DFT results

Q: What does GGA-PBEsol give for YSc3O6 (space group Ia-3)?
A: The calculated E_gap is 3.65 eV.

Task: estimate the HSE result for In2AlP3 (space group Imm2).
Answer: calculated E_gap 2.18 eV

Task: estimate the r²SCAN result for LaSnBi (space group P4/nmm).
Answer: calculated E_gap 0.00 eV

Q: What does HSE give for CaCd(CO3)2 (space group R-3)?
A: The calculated E_gap is 5.53 eV.

Q: What does HSE give for cubic GaN?
A: The calculated E_gap is 3.05 eV.
In the lab, it shows a band gap of 3.28 eV (zincblende).

Task: estimate the HSE result for Bi2SeS2 (space group R-3m).
Answer: calculated E_gap 1.41 eV

Task: estimate the r²SCAN result for Er6Al2Ge7 (space group C2/m) (remark: 4f levels left out).
Answer: calculated E_gap 0.00 eV

Task: estimate the HSE result for hexagonal InGaO3 (space group P63/mmc).
Answer: calculated E_gap 3.28 eV
In the lab, InGaO3 (β-Ga2O3 type, C2/m) shows a band gap of 3.3 eV (approximate).

Task: estimate the HSE result for Zn4BeS5 (space group I-4m2).
Answer: calculated E_gap 3.76 eV

Q: What does DD-RSH-CAM with spin-orbit coupling give for Sc2Ge2O7 (space group P21/c)?
A: The calculated E_gap is 7.73 eV.

Q: What does HSE give for Rb2HfTe3O12 (space group R-3m)?
A: The calculated E_gap is 3.45 eV.

Q: What does r²SCAN give for wurtzite-derived Mg2SbN3 (space group Cmc21)?
A: The calculated E_gap is 1.98 eV.

Q: What does GW (G0W0@r²SCAN) give for SrGeSe2 (space group Pmc21) (start: r²SCAN)?
A: The calculated E_gap is 1.32 eV.

Task: estimate the r²SCAN+rVV10 result for K3HSe2O8 (space group C2/c).
Answer: calculated E_gap 4.62 eV

Q: What does HSE give for Sr5Ga6O14 (space group P21/c)?
A: The calculated E_gap is 4.76 eV.

Task: estimate the r²SCAN result for BaSrPb6 (space group R-3m).
Answer: calculated E_gap 0.00 eV

Task: estimate the r²SCAN result for GeNbTe6 (space group C2/m).
Answer: calculated E_gap 0.00 eV

Task: estimate the HSE result for Li2SiS3 (space group Cmc21).
Answer: calculated E_gap 4.13 eV

Task: estimate the HSE result for Zn2SiO4 (space group I-42d).
Answer: calculated E_gap 4.74 eV
In experiments on Zn2SiO4 (willemite, R-3), the band gap is 5.4 eV.

Q: What does DD-r²SCANH with spin-orbit coupling give for Y3ScO6 (space group R-3)?
A: The calculated E_gap is 7.33 eV.

Q: What does HSE give for CaC2 (space group I4/mmm)?
A: The calculated E_gap is 2.55 eV.

Q: What does DD-r²SCANH with spin-orbit coupling give for In3AsP2 (space group Cc)?
A: The calculated E_gap is 1.12 eV.

Q: What does DD-r²SCANH with spin-orbit coupling give for CaLaI5 (space group Cmcm)?
A: The calculated E_gap is 3.49 eV.

Q: What does r²SCAN give for NiAgBi2 (space group P-3m1)?
A: The calculated E_gap is 0.00 eV.